According to PBE, Ga5Sb4Bi in I-4m2 (at the lattice parameters of In5Sb4Bi) has a softest optical mode frequency at q = 0 (negative if unstable) of 34.88 cm⁻¹.

According to GFN1-xTB (tight binding), an isolated sheet of ZrSSe has a softest optical mode frequency at q = 0 (negative if unstable) of 120.5 cm⁻¹.

According to PBE, half-Heusler ScPtSb has a softest optical mode frequency at q = 0 (negative if unstable) of 148.7 cm⁻¹.

According to PET-MAD-S 1.6 (machine-learned potential), In2CS in R3m has a softest optical mode frequency at q = 0 (negative if unstable) of 70.21 cm⁻¹.

According to MACE-MPA-0 (machine-learned potential), ScTaGa2 in Pmmm has a softest optical mode frequency at q = 0 (negative if unstable) of 66.08 cm⁻¹.

According to PBE, SbAlPAs in P3m1 has a softest optical mode frequency at q = 0 (negative if unstable) of 43.85 cm⁻¹.

According to PET-OMat-S (machine-learned potential), GaAl4BN6 in Cm has a softest optical mode frequency at q = 0 (negative if unstable) of -238.6 cm⁻¹.

According to r2SCAN+rVV10, CsLiCrO4 in F-43m has a softest optical mode frequency at q = 0 (negative if unstable) of -51.63 cm⁻¹.

According to SevenNet-l3i5 (machine-learned potential), HfNbCrN3 in P3m1 has a softest optical mode frequency at q = 0 (negative if unstable) of 84.22 cm⁻¹.

At the PBEsol level, PbGeC2 in P-4m2 shows a softest optical mode frequency at q = 0 (negative if unstable) of 134.2 cm⁻¹.

According to AM05, cubic perovskite CaTiO3 has a softest optical mode frequency at q = 0 (negative if unstable) of -144.6 cm⁻¹.

At the PBEsol level, CuAu-ordered GaAs0.5Sb0.5 in P-4m2 shows a softest optical mode frequency at q = 0 (negative if unstable) of 56.73 cm⁻¹.

According to CHGNet 0.3.0 (machine-learned potential), an isolated sheet of TaS2 (+2% equibiaxial in-plane strain) has a softest optical mode frequency at q = 0 (negative if unstable) of 153.6 cm⁻¹.

At the LDA level, PbTiO2Te in P4/mmm shows a softest optical mode frequency at q = 0 (negative if unstable) of -384.4 cm⁻¹.

At the PBE level, L12 LuGa3 ([111] axis strained uniaxially by +1.5%) shows a softest optical mode frequency at q = 0 (negative if unstable) of 88.20 cm⁻¹.

According to LDA, Cd2Hg2S3Se in P3m1 has a softest optical mode frequency at q = 0 (negative if unstable) of 16.73 cm⁻¹.